Calculated properties

rev-vdW-DF2 gives Y4PoTe3 [Pm-3m] (remark: doubtful: the cell and its end members may not have kept one structure) an YPo–YTe mixing energy (Fm-3m endmembers as reference) of 7.561 meV per atom. PET-MAD-S 1.6 (machine-learned potential) predicts that Y2PoTe [P4/mmm] has an YPo–YTe mixing energy (Fm-3m endmembers as reference) of 12.41 meV per atom.